BLYP predicts that VRu2MoN4 in P-3m1 has a density of states within about 0.2 eV of the Fermi level of 0.834 states/eV per atom.
PBEsol+SOC predicts that Pd$_2$Au$_3$CoIn$_3$ in P$\bar{6}$2m (pressurized to 5 GPa) has a density of states within about 0.2 eV of the Fermi level of 0.493 states/eV per atom, a largest spin moment on one atom of 1.575 μB and a largest orbital moment on one atom, in size of 0.112 μB.
PBEsol predicts that Nb$_5$MnAu$_4$ in P4/mmm has a density of states within about 0.2 eV of the Fermi level of 0.936 states/eV per atom, a shear modulus (Hill average) of 51.18 GPa, a Young's modulus (Hill average) of 141.5 GPa, an elastic constant C11 of 273.1 GPa, an elastic constant C12 of 128.3 GPa and an elastic constant C13 of 185.2 GPa.
WC predicts that AuBi in P2$_1$/m has a density of states within about 0.2 eV of the Fermi level of 0.386 states/eV per atom and a mean Fermi velocity of 10.08 10⁵ m/s.
r2SCAN gives Cd$_2$LaAuTe$_4$ in P2/m a density of states within about 0.2 eV of the Fermi level of 0.166 states/eV per atom.
HISS gives Sr$_4$Ag$_3$Ga in Pmm2 a density of states within about 0.2 eV of the Fermi level of 0.598 states/eV per atom.
r2SCAN+D3(BJ) gives Nb$_7$Mo in P4/mmm ((110) plane strained biaxially by -1.5%) a density of states within about 0.2 eV of the Fermi level of 1.186 states/eV per atom, an energy relative to the unstrained cell of 4.308 meV/atom and a mean in-plane stress, positive in tension of -2.694 GPa.
PBEsol predicts that Zr3W3Ir2 in Pmm2 (on the lattice of Zr3Nb3Ir2) has a density of states within about 0.2 eV of the Fermi level of 0.723 states/eV per atom.
LDA predicts that In$_2$CoNiSn$_2$ in R3m ((11$\bar{2}$0) biaxial strain, ε$_∥$ = +1.6%, ε$_⊥$ = 0) has a density of states within about 0.2 eV of the Fermi level of 0.600 states/eV per atom, an energy relative to the unstrained cell of 7.507 meV/atom and a mean in-plane stress, positive in tension of 3.595 GPa.
TASK predicts that In$_2$GaP$_2$As in Immm has a density of states within about 0.2 eV of the Fermi level of 0.471 states/eV per atom.
HSE06 predicts that Au6In2SnSb in P-6m2 has a density of states within about 0.2 eV of the Fermi level of 0.380 states/eV per atom.
r2SCAN predicts that Mn$_2$Pt$_3$Ni$_3$ in Cm (remark: not the ground state) has a density of states within about 0.2 eV of the Fermi level of 0.619 states/eV per atom, a spin polarisation near the Fermi level of -38.17 % and a largest spin moment on one atom of 3.763 μB.